{"compound": "NbAlSr2O6", "space_group": "I4/m", "method": "DFT-LDA", "average volume per atom [Å3/atom]": 11}
{"compound": "GaAl3As2BiSb", "space_group": "Cm", "method": "DFT (PBEsol)", "polycrystalline transverse sound velocity [km s⁻¹]": 2.497, "Debye temperature (elastic) [K]": 277.9}